Calculated properties

rev-vdW-DF2 gives acac ligand detachment from Ir(acac)3* to give Ir(acac)2* + acac* on Ir(211) with Al preadsorbed at 4.4 × 10¹⁴ atoms/cm² (1.82 nm² cell, acac: acetylacetonate) (remark: DFT didn't follow the whole path) a breaking Ir-O bond distance at the TS of 2.02 Å, a ν_imag of the transition state (magnitude, slab frozen) of 143 cm⁻¹, a net charge on the adsorbate at the saddle point (Bader partitioning) of -1.26 e and a ZPE correction to E_a,fwd of -0.05 eV.